dried a-SiO2 with strained, exposed Si atoms and 1.4 free OH groups per nm², surface O atom (bonded to Si, and to Al of the adsorbate; 0.5 Å below the adsorbate-free surface's top heavy atom) beside the adsorbed product of the step O-H* + AlMe3 → O-AlMe2* + CH4, adsorption density 0.69 nm⁻² | r2SCAN+rVV10 (remark: one small patch, and a learned potential made the glass; the surface is metastable, as it has a lower form; the product may have lower forms) | interatomic distance between bonded O and Si atoms 1.59 Å | O–Al bond length to the adsorbate 1.74 Å
Si0.5Ge0.5(100), with OH on each dimer's Si and H on its Ge, on alternate sides of the row, surface O atom (bonded to Si and Ge; 1.3 Å below the adsorbate-free surface's top heavy atom) beside reacted F2 (split into 2 × F (on Si)), coverage 0.82 per nm² | r2SCAN+rVV10 (remark: one random arrangement of the alloy; other products may be lower) | interatomic distance between bonded O and Si atoms 1.60 Å | interatomic distance between bonded O and Ge atoms 1.84 Å